- AtNaO6Sr2 (Fm-3m): PBEsol Poisson's ratio (Hill average) 0.269, longitudinal speed of sound in a polycrystal 4.999 km/s, transverse speed of sound in a polycrystal 2.812 km/s, elastic Debye temperature 384.6 K